Calculated properties

We ran r2SCAN on K3ReO2(CN)4 (space group P-1) and found that its computed least direct gap is 2.84 eV.
We ran PBE on KIrS$_2$ (space group R-3m) and found that its density is 6.02 g/cm³, its energy above competing phases is -78 meV/atom and its cohesive energy is 4.30 eV/atom.